the gas-phase abstraction Rh(EtCp)(chd) + CH3 → Rh(cyclo[CH2CHCHCHCHCH])(EtCp) + CH4 (chd: 1,3-cyclohexadiene) was studied in ωB97X-D3(BJ), where its Hirshfeld atomic charge of rhodium in product 1 equals 0.30 e, its C–H internuclear separation for the new bond in the second-listed product equals 1.10 Å, its MBO of the newly formed C–H bond in product 2 equals 1.00 and its net charge on C in the second product from Hirshfeld population analysis equals -0.17 e.

the vapor-phase conversion of RhF₆ and SiCl₃ into RhF₅ and SiCl₃F by an abstraction mechanism was studied in ωB97X-D3(BJ), where its Hirshfeld atomic charge of rhodium in product 1 equals 0.99 e, its Si–F internuclear separation for the new bond in the second-listed product equals 1.58 Å, its MBO of the newly formed Si–F bond in product 2 equals 1.18 and its net charge on Si in the second product from Hirshfeld population analysis equals 0.42 e.